Simulation summary

Compound, Symmetry, System, Functional, Remark, Result
ZnGaInO4, #10, "N-vacancy pair (N_O–V_Zn), ordered-cation cell, O site, neighbours 2 Ga + 2 Zn, d_avg = 2.03 Å, M = 0 μB (q = -1), M = 1 μB (q = -2), metastable at q = -1", HSE06, one charge is never the lowest (negative U); a lower electronic state was found, ε(2−/−) − E_v 0.76 eV; E_c − ε(2−/−) 2.26 eV
F-decorated O vacancy near the Al2O3 interface on the As-terminated GaAs(001) surface, -, 1.8 Å deep in a-Al2O3 from interface 1 (top As-terminated (001) surface of GaAs), HISS, one site in one model; not checked against measurements, energy released on binding a free F atom when E_F lies at the top of the GaAs valence band 6.15 eV